First-principles data

an optimally tuned hybrid with spin-orbit coupling predicts that TaO(AsO4) (space group P21/c, No. 14) has a theoretical band gap of 6.12 eV.